Computed values

* monoclinic HfO2 in P21/c, Te on O's site, on the O site with 4 Hf neighbours at a mean 2.20 Å, net spin 1 μB at charge +3 and 0 μB at charge +2, in a metastable form at charge +2: HISS + one-dimensional multiphonon theory with HSE06 coupling (remark: it has rearranged away from the named sites; one charge is never the lowest (negative U); other routes probably dominate; such values missed their lab check badly, and real capture can be far faster) direct multiphonon capture cross-section at 300 K (electron capture at charge +3) 4.9e-23 cm²